Computed values

BaAg2MnS4 (I222), +1.5% shear strain between [001] and [100] by DFT (PBEsol) => magnetic moment per atom 0.39 μ_B/atom
Pd3Co2In2 (C2/m), +1.5% biaxial strain in the (100) plane by DFT (PBEsol) => magnetic moment per atom 0.46 μ_B/atom
TiFe6Ge4Si2 (P6/mmm) by HSE12s => magnetic moment per atom 0.05 μ_B/atom
Mn3P (I-4) by BEEF-vdW (remark: doubtful) => magnetic moment per atom 0.23 μ_B/atom
MgVO3 (Cmcm), +2.4% biaxial strain in the (100) plane, other dimensions held by HSE06 hybrid DFT => magnetic moment per atom 0.20 μ_B/atom
MnPtGa2 (P4/mmm) by WC (remark: not the ground state) => magnetic moment per atom 0.54 μ_B/atom
cubic ferrosoferric oxide, -1% uniaxial strain along [110] by r2SCAN meta-GGA => magnetic moment per atom 0.57 μ_B/atom [experiment: unstrained Fe3O4 (inverse spinel, Fd-3m): saturation moment per atom = 0.583 μB]
MnB4 (Pnnm), +3% biaxial strain in the (100) plane, other dimensions held by AM05 => magnetic moment per atom 0.11 μ_B/atom
TiPtNiCd (I-4m2), on the lattice of TiPtNiZn by DFT (PBEsol) => magnetic moment per atom 0.00 μ_B/atom
Mn4GaGe3 (R3) by DFT (PBEsol) => magnetic moment per atom 0.81 μ_B/atom
SRO327 (Sr3Ru2O7) (I4/mmm), +5.4% shear strain between [110] and [001] by HSE06 hybrid DFT => magnetic moment per atom 0.33 μ_B/atom
Pt2NiZn (Pmmm), spins alternating (001) planes by DFT (PBEsol) => magnetic moment per atom 0.00 μ_B/atom
MgFeIr2 (Fm-3m) by r2SCAN meta-GGA => magnetic moment per atom 1.05 μ_B/atom
Zr4Co3NiSi4 (I-42m) by SCAN+rVV10 => magnetic moment per atom 0.25 μ_B/atom
barium hexafluoroiridate(IV) (BaIrF6) (R-3m), -1.5% uniaxial strain along [11-20] by DFT (PBEsol) => magnetic moment per atom 0.12 μ_B/atom
Co3Cd2 (P4/mmm) by DFT-LDA => magnetic moment per atom 0.80 μ_B/atom